Computed values

Crystal, System, Functional, Remark, Indium-115 quadrupolar coupling C_Q [MHz]
amorphous phase of In-Ga-Zn-O with 3:2:1 cation stoichiometry, "In atom (bonded to 6 O; to 5 O without the defect; 2.92 Å from the defect) at an O vacancy holding two H (charge +2; as one H on metal and a hydroxyl; the missing O was bonded to 2 In, 1 Ga and 1 Zn; nearest metals Zn at 1.8 Å, Ga at 1.9 Å, In at 2.8 Å, In at 2.8 Å and In at 3.2 Å)", HSE06 on r2SCAN geometries, "such values missed their lab check, which had only other elements; a learned potential made the glass", 188